DFT results

Within PBEsol, CrPt2Ag (space group P4/mmm) is found to have a bulk modulus of 204 GPa.
Within HSE06, A15 Nb3In is found to have a computed band gap of 0.0 eV. When it is measured, the band gap is 0 eV (a metal, no gap).
Within PBEsol, Sr2NiAu (space group P63/mmc) is found to have a volume of 31 Å³ per atom.
BaSrCrNbO6 (space group F-43m) (spins ferromagnetic) was studied in HSE06, where its largest spin moment on one atom equals 2.810 μB.
Mg4Sb2N (space group I4/mmm) (in the unit cell of Mg4Bi2N) was studied in r2SCAN, where its computed band gap equals 0.0 eV.
Within TM, Pd2AgSn (space group P4/mmm) is found to have an energy of formation of -0.4 eV per atom.
Within PET-OMat-S (machine-learned potential), MnPd4 (space group P-1) is found to have a bulk modulus of 124 GPa.
La4AlSiNO8 (space group P21/c) was studied in MACE-MPA-0 (machine-learned potential) (remark: without LO-TO splitting), where its top optical phonon equals 1018 cm⁻¹.
GaAl3P2Sb2 (space group Amm2) was studied in LDA, where its mean electron mass equals 0.11 electron masses.
In5Ga2PSb6 (space group R3m) (+1% biaxial strain in the (0001) plane) was studied in r2SCAN, where its energy relative to the unstrained cell equals 1.946 meV/atom and its mean in-plane stress, positive in tension equals 0.989 GPa.
Within HSEsol, InAlO3 (space group R3c) ((10-10) plane strained biaxially by -3%) is found to have a computed smallest direct gap of 4.086 eV.
LaAlF6 (space group Fm-3m) ([110] axis strained uniaxially by +1%) was studied in HSE06, where its volume equals 18 Å³ per atom.
Within PBEsol, Zr5GaGe2 (space group I4/mcm) (in the unit cell of Zr5GaSn2) is found to have a density of states within about 0.4 eV of the Fermi level of 0.966 states/eV per atom.
Within PBEsol, antiperovskite Yb3AlC (space group Pm-3m) is found to have an energy of formation of 0.1 eV per atom.
Within LDA, MnRuRhGe (space group F-43m) is found to have an energy of formation of -0.2 eV per atom.
WAu2 (space group P6/mmm) was studied in r2SCAN, where its elastic Debye temperature equals 235.5 K.
DyIBr (space group P21/m) was studied in HSE06+D3(BJ) (remark: doubtful), where its computed band gap equals 1.2 eV.
Within r2SCAN-L, Bi3S3Se2 (space group I4/mmm) is found to have a computed band gap of 0.0 eV.
Within r2SCAN, YbPt5 (space group P6/mmm) (+1.6% uniaxial strain along [0001]) (remark: doubtful: two programs disagree under PBEsol) is found to have a density of states within about 0.2 eV of the Fermi level of 0.579 states/eV per atom and an energy relative to the unstrained cell of 4.393 meV/atom.
Rb2CdGeSe4 (space group I-4) (+3% shear, axes [100] and [001]) was studied in SOGGA11, where its hole mass (harmonic mean over directions) equals 1.518 m_e.
Y2CoNi4Si3 (space group P-4m2) was studied in PBEsol+DMFT, where its largest lasting moment of a d shell in the paramagnet equals 1.070 μB, its largest instantaneous moment of a d shell equals 1.662 μB and its mass enhancement of the quasiparticles equals 2.124.
Within v2-sregTM, HfPd (space group P4/nmm) (+1.5% biaxial strain in the (110) plane) is found to have a density of states within about 0.2 eV of the Fermi level of 0.853 states/eV per atom.
LiIBr2 (space group P63/mmc) was studied in r2SCAN, where its energy of formation equals -1.0 eV per atom.
Within r2SCAN-L, Pt10CdIn (space group Cmmm) is found to have a density of states within about 0.4 eV of the Fermi level of 0.858 states/eV per atom.